Simulation summary

With r2SCAN, we obtain for an O atom (of a hydroxyl; neighbours Zn at 1.97 Å (which has 5 O), In at 2.13 Å (6 O); H at 0.984 Å; 0.98 Å from the defect) at interstitial H (charge +1; as a hydroxyl; nearest metals Zn at 2.3 Å, In at 2.6 Å, Ga at 2.6 Å, Zn at 2.7 Å and In at 3.0 Å) in amorphous InGaZnO4 (cooled at 270 K/ps) (remark: not checked against measurements; a learned potential made the glass; without the cell's charged background, about 0.2 eV higher per unit of positive charge; with the core hole its sign may differ) an initial-state O 1s binding-energy shift (relative to its element's mean in the defect-free film) of -0.16 eV and an initial-state O 1s binding-energy shift (relative to the same atom without the defect) of 0.29 eV.